Computed values

HSE06 gives the point defect O$_\text{Cl}$ in CdSbS$_2$Cl [Pnma] a transition level above valence band (+3/-1) of 0.63 eV and a transition level below conduction band (+3/-1) of 1.78 eV.
HSE06 predicts that the point defect Mg$_\text{Al}$ in monoclinic GaAlO$_3$ [C2/m] (remark: further charges may be stable) has a transition level above valence band (0/-1) of 0.65 eV and a transition level below conduction band (0/-1) of 4.53 eV.